Computed values

PBE gives tetragonal Fe4Co3Ni (#123) an a-axis lattice constant of 4.028 Å, a unit-cell parameter c of 5.676 Å, a volumetric mass density of 8.275 g/cm³, a mean nearest-neighbour distance of 2.460 Å, a minimum first-shell coordination distance d_min of Ni of 2.470 Å and a maximum distance from Ni to its first-shell neighbors of 2.470 Å.
PBE+U predicts that cubic CaZn3Mn4O12 (#204) has an a-axis lattice constant of 7.387 Å.
PBEsol predicts that trigonal Au2CuSn3 (#164) (+1.5% [0001] uniaxial strain) has an a-axis lattice constant of 4.249 Å, a unit-cell parameter c of 16.28 Å, a volumetric mass density of 10.62 g/cm³, a mean nearest-neighbour distance of 2.718 Å, a minimum first-shell coordination distance d_min of Au of 2.627 Å and an average transverse strain of -0.445 %.
PBEsol predicts that tetragonal BaPbHf2O6 (#123) (-1.5% isotropic strain within the (001) plane) has an a-axis lattice constant of 4.070 Å, a unit-cell parameter c of 8.326 Å, a volumetric mass density of 9.603 g/cm³, a mean nearest-neighbour distance of 2.213 Å, a minimum first-shell coordination distance d_min of Hf of 2.035 Å and a maximum distance from Hf to its first-shell neighbors of 2.104 Å.